r2SCAN+rVV10 run on (101)-oriented AgAs3Si2 surface (Cc) finished: surface formation energy = 0.64 J/m²
r2SCAN+rVV10 run on (100)-oriented CsCuMgTe3 surface (Cmcm) finished: surface formation energy = 0.22 J/m²
r2SCAN+rVV10 run on (110)-oriented SnSr3Te4 surface (Pm-3m) finished: surface formation energy = 0.55 J/m²
r2SCAN+rVV10 run on (101)-oriented Hg3S2Se surface (P4_2/mnm) finished: surface formation energy = 0.19 J/m²
r2SCAN+rVV10 run on Ca2PtInGaAs3 (P-6m2), (11-23) surface finished: surface formation energy = 0.99 J/m²
DFT (r2SCAN) run on (112)-oriented LaOSe surface (I4_1/acd) finished: surface formation energy = 0.71 J/m²
DFT (r2SCAN) run on (20-1)-oriented Al2MgO9Ta2 surface (Cc) finished: surface formation energy = 1.47 J/m²
DFT (r2SCAN) run on (114)-oriented Ni9Pt surface (I4/mmm) finished: surface formation energy = 1.82 J/m²
r2SCAN+rVV10 run on (10-14)-oriented LiO3V surface (R3c) finished: surface formation energy = 0.97 J/m²
DFT (r2SCAN) run on (11-20)-oriented ClHfN2Y surface (P3m1) finished: surface formation energy = 1.28 J/m²
DFT (r2SCAN) run on (100)-oriented Al2HfZn surface (P4/mmm) finished: surface formation energy = 1.82 J/m²
DFT (r2SCAN) run on Cu2B2SeS3 (C2), (210) surface finished: surface formation energy = 0.44 J/m²
DFT (r2SCAN) run on Cd3Te2S (Cc), (101) surface finished: surface formation energy = 0.31 J/m²
DFT (r2SCAN) run on (112)-oriented Ca4O24Re2Sr7W2 surface (I4_1/a) (remark: may be polar) finished: surface formation energy = 0.92 J/m²
DFT (r2SCAN) run on (311)-oriented GeIrTa surface (F-43m) (remark: may be polar) finished: surface formation energy = 2.78 J/m²
r2SCAN+rVV10 run on (1-10)-oriented Ag8Nb3O13Sr3Ti surface (P-1) finished: surface formation energy = 1.23 J/m²
DFT (r2SCAN) run on (001)-oriented ScSi surface (I4_1/amd) finished: surface formation energy = 1.21 J/m²
DFT (r2SCAN) run on Tl4SiS4 (Cc), (010) surface finished: surface formation energy = 0.16 J/m²
DFT (r2SCAN) run on (111)-oriented Ir2Sb2TaY surface (I-42d) (remark: may be polar) finished: surface formation energy = 1.78 J/m²
DFT (r2SCAN) run on (010)-oriented F2Zn surface (Pbcn) finished: surface formation energy = 0.64 J/m²
DFT (r2SCAN) run on (112)-oriented AlMg2N4Sb surface (I-4) (remark: may be polar) finished: surface formation energy = 2.39 J/m²
DFT (r2SCAN) run on (001)-oriented BaFSr surface (P4/nmm) finished: surface formation energy = 0.39 J/m²
DFT (r2SCAN) run on (101)-oriented InPRu2 surface (Pmmn) finished: surface formation energy = 1.48 J/m²
DFT (r2SCAN) run on Li4Ag3Se (Cmcm), (150) surface finished: surface formation energy = 0.62 J/m²